Simulation summary

GeSb2Se4, two-dimensional crystal | PBEsol | lattice constant a 3.948 Å | height between the outermost atoms 10.29 Å